Simulation summary

## In<sub>2</sub>O<sub>3</sub> with an amorphous structure, O atom (bonded to 4 In; 2.84 Å from the defect) at interstitial H (charge -1; as H on metal; nearest metals In at 1.8 Å, In at 2.0 Å, In at 2.2 Å, In at 3.0 Å and In at 3.4 Å)
HSE06 on r2SCAN geometries results
remark: such values missed their lab check; a learned potential made the glass; usually not the lowest form at this charge; includes a lasting rearrangement of the glass
C_Q(¹⁷O): 3.22 MHz

## ferroelectric Pca2_1 HfO<sub>2</sub>(001) film sandwiched between W(110) electrodes under short-circuit conditions, 8 cation planes thick, bcc W strained to fit the film, abrupt single-domain model, polarization counted from cubic fluorite
TASK on r2SCAN+rVV10 geometries results
remark: not checked against measurements
through-thickness electric field in the film (positive along P, negative against it): 1.8 MV/cm

## aqueous-phase conversion of [CuO(H2O)4]⁺ to [Cu(OH)3(H2O)] with release of H2O and H⁺
ωB97M-V/SMD//B3LYP-D4 with 12 explicit outer waters results
remark: this method missed its lab check; the method's mean absolute error on like measurements is 1.6 log units
dissociation constant (pKa, 25 °C): 7.0
standard reaction Gibbs energy at 25 °C: 40.0 kJ mol⁻¹

## AlEt3 adsorbed on bare α-Al2O3(0001), coverage 0.73 per nm², intact
ωB97M-V//r2SCAN+rVV10 results
remark: not checked against measurements; counts from the monomer, though the vapour can be largely dimers; at best metastable, as a reacted form is lower in r2SCAN+rVV10
E<sub>ads</sub> (negative for stable adsorption): -2.96 eV

## the gas-phase dissociation BMe2(OCH2CF3) → BMe2 + OCH2CF3
r2SCAN-D4//ωB97X-D3(BJ) results
remark: not checked against measurements
energy required to break the bond at T = 0 K: 5.55 eV

## the reaction RuCp2* + H* → Ru(Cp)* + CpH* on Ru(10-15)
harmonic transition-state theory on RPBE//rev-vdW-DF2 results
remark: only an estimate, as no saddle converged
log10 of the forward rate constant in site⁻¹ s⁻¹ at 200 °C and unit coverages: 1.3
log10 of the forward rate constant in site⁻¹ s⁻¹ at 300 °C and unit coverages: 3.5
log10 of the forward rate constant in site⁻¹ s⁻¹ at 400 °C and unit coverages: 5.0
log10(k<sub>rev</sub>/s⁻¹) at 300 °C, per site at unit coverages: -10.4

## an isolated pair of neutral Li and Y atoms, lowest electronic state found
scalar-relativistic r2SCAN results
E<sub>HOMO</sub> at R = 2.4 Å: -3.20 eV

## aqueous [GeF2(OH)2(H2O)2], octahedral, singlet
ωB97M-V/SMD//B3LYP-D4 with no outer waters results
IAO partial charge of Ge: 1.79 e
mean IAO charge of the coordinated fluorine atoms: -0.62 e
mean IAO fragment charge per hydroxido ligand: -0.49 e
mean IAO partial charge on the H₂O ligands: 0.22 e
IAO partial charge of the most positively charged hydrogen atom: 0.445 e

## Cr-substituted AlN in the rocksalt structure (Cr cation-site fraction 33.3%), stress-free, one quasi-random Al32Cr16N48 cell
DFT (PBEsol) results
remark: the same calculation in r2SCAN+rVV10 missed its lab check; a structure has almost no gap, so the k-mesh may be too coarse; a structure wasn't relaxed in its final electronic state; an electronic state is unsure; sensitive to the k-mesh or electronic state
relative energy (wurtzite phase = 0): -177.5 meV per formula unit

## amorphous HfO2 with 6.7 OH per nm², reaction Hf(NEtMe)4 → HfC12H32N4(H)* (in which the surface's O-H bond parts, with what it took from the surface in brackets; Hf(NEtMe)4 = tetrakis(ethylmethylamido)hafnium) at a full inhibitor layer of aniline (bound by aniline + OH* → C6H6N* + H2O; 4.2 per nm²), less one molecule per cell,, 1.19 nm² cell
r2SCAN+rVV10 results
remark: not checked against measurements; crowded by its periodic images; one patch of a glass that a learned potential made
activation energy from the adsorbed state: 0.17 eV

## bare RuAl(110), C atom (in C4O4W; bonded to O and W; one of 3 alike) of reacted W(CO)6 (split into C4O4W (on Al and Ru) and 2 × CO (on Ru)), coverage 1.00 per nm²
r2SCAN on r2SCAN+rVV10 geometries results
remark: other products may be lower
ground-state partial charge on C from Bader analysis: 0.56 e
C Bader charge (core-hole state, incl. hole charge): -0.09 e
Bader electron gain ΔN of the adsorbate in response to core ionization (overestimates the transferred charge): 0.87

## single chlorine atom substituted into the iridium lattice 1.8 Å beneath the (100) face
r2SCAN+rVV10 on rescaled rev-vdW-DF2 geometries results
remark: the same calculation in rev-vdW-DF2 missed its lab check on pure metals; the real surface reconstructs, unlike this one; metastable, as the impurity lies over 1 eV lower away from the site
incorporation energy of Cl in place of Ir (Cl supplied by gaseous HCl minus ½ H<sub>2</sub>, displaced atom going to crystalline Ir): 5.40 eV
segregation energy relative to the equivalent site 3.8 Å below the surface (negative if this site is favored): 0.17 eV

## N-substituted Si<sub>3</sub>Ge (P-4m2, 2.08% of Si atoms replaced, dopant density 7.5×10²⁰ cm⁻³), ordered alloy, periodic array of neutral dopants, site beside 4 Si, at the undoped r2SCAN lattice, site symmetry m, no spin-orbit coupling
r2SCAN meta-GGA results
remark: not checked against measurements
CB velocity ratio (doped/undoped, corrected for zone folding, at the E<sub>F</sub> expected for 1 e⁻ per dopant): 0.72
fraction of spectral weight remaining in the unfolded conduction band at the one-electron-per-dopant filling level: 61 %
fraction of conduction-band weight on nitrogen at the level one electron per dopant would fill to: 3.3 %
pre-doping CB weight on the replaced atom at E<sub>F</sub> for 1 e⁻ per dopant: 1.5 %

## borosilicate glass (BSG) with 4 B atoms per 15 Si atoms (Si<sub>30</sub>B<sub>8</sub>O<sub>72</sub> cell), one H2 molecule, at one cell's bottleneck, in a ring of 6 Si, 2 B and 8 O atoms, centred 2.05 Å from the nearest atom of the undisturbed glass, closest contact H to O 2.11 Å
r2SCAN+rVV10 results
remark: the glass is a bond-switching model
diffusion jump length λ: 5.8 Å
maximum displacement of any glass atom between the initial and final states of the hop: 0.2 Å
energy barrier for that single jump from its higher-energy side at coarser settings: 0.27 eV
ΔE‡ for that one hop from the deeper to the shallower site (coarser settings): 0.51 eV

## amorphous In-Zn oxide (In:Zn = 2:1), O atom (bonded to 2 In and 2 Zn; to 3 In and 2 Zn without the defect; 3.24 Å from the defect) at an O vacancy holding one H (charge +1; as H on metal; the missing O was bonded to 3 In; nearest metals In at 1.8 Å, In at 2.1 Å, In at 3.5 Å, In at 3.6 Å and In at 3.6 Å)
LAK on r2SCAN geometries results
remark: such values missed their lab check; a learned potential made the glass; includes a lasting rearrangement of the glass
C_Q(¹⁷O): -2.53 MHz

## rock-salt TaC (space group Fm-3m)
r2SCAN meta-GGA results
remark: not checked against measurements; the phonons aren't converged
resistivity–mean free path product, constant-λ approximation: 6.99 ×10⁻¹⁶ Ω m²

## O/TiN(111) (1 ML in bulk-continuation N sites, 1/3 of the O present as OH), C atom (bonded to 3 H and C; one of 3 alike) of intact adsorbed AlEt3, coverage 1.08 per nm²
r2SCAN+rVV10 results
remark: an idealized termination
d_C-H: 1.09 Å
d_C-C: 1.54 Å
Δz above the uppermost heavy atom of the adsorbate-free surface: 2.9 Å

## diamond cubic Si (space group Fd-3m), S on Si's site, in its lowest form at each charge
HSE06 hybrid DFT results
(+1/0) charge transition level above the VBM at -1.5% hydrostatic volume change: 0.879 eV
(+1/0) charge transition level above the VBM at +1.5% hydrostatic volume change: 0.900 eV
(+1/0) charge transition level above the VBM at -2% biaxial strain in the (001) plane: 0.747 eV
(+1/0) charge transition level above the VBM at +2% biaxial strain in the (001) plane: 0.707 eV
defect level E(+1/0) − E<sub>v</sub>, uniaxially stressed along [110] to -1% strain: 0.806 eV
defect level E(+1/0) − E<sub>v</sub>, uniaxially stressed along [110] to +1% strain: 0.847 eV

## Mo in the Σ = 5 (310) symmetric tilt boundary of fcc Cu, tilt axis [001], substituting for Cu, 1.24 solute atoms per nm²
PBEsol + Landauer transport results
remark: the same calculation in r2SCAN missed its lab check on pure metals' clean boundaries; what a magnetic solute adds depends strongly on the functional; the functionals differ on the solute's moment; may not be converged; its magnetic state is unsure
Δγ<sub>GB</sub> (specific resistance change from the clean GB): 0.265 fΩ m²
area-specific resistance: 0.416 fΩ m²
average probability of electron reflection: 32.3 %
G/A (Landauer): 0.7762 ×10¹⁵ S/m²

## the gas-phase reaction SiBr(NMe2)3 → Si(NMe2)3 + Br
a collision-limit estimate on CCSD(T)//PBE0-D3(BJ) results
remark: not checked against measurements
maximum possible log10 k∞ at 200 °C, k∞ in s⁻¹: -30.0
maximum possible log10 k∞ at 300 °C, k∞ in s⁻¹: -21.8
maximum possible log10 k∞ at 400 °C, k∞ in s⁻¹: -16.1

## LuNiGe (space group Pnma), r2SCAN structure, axes b < a < c
LAK results
average Fermi velocity: 4.84 ×10⁵ m/s

## CH<sub>3</sub>Cl on tetragonal MoSi<sub>2</sub>(112) with Si termination
detailed balance with unit sticking on rev-vdW-DF2 results
remark: this method missed its lab check on binding energies
lg(k<sub>des</sub>/s⁻¹) at T = 200 °C: 11.1
lg(k<sub>des</sub>/s⁻¹) at T = 300 °C: 11.5
lg(k<sub>des</sub>/s⁻¹) at T = 400 °C: 11.9

## amorphous indium-zinc oxide (1:5 In:Zn), O atom (bonded to 4 Zn at 1.94 to 2.36 Å), defect-free, quenched sample 1
r2SCAN meta-GGA results
remark: such values missed their lab check; a learned potential made the glass
C_Q(¹⁷O): -2.38 MHz
asymmetry η<sub>Q</sub> of the quadrupole coupling tensor: 0.54

## reaction W(NO)⁺(g) → W⁺(g) + NO(g)
ωB97M-V//ωB97X-D3(BJ) results
remark: not checked against measurements; a ground state's spin is unsure
fragmentation energy at 0 K: 2.36 eV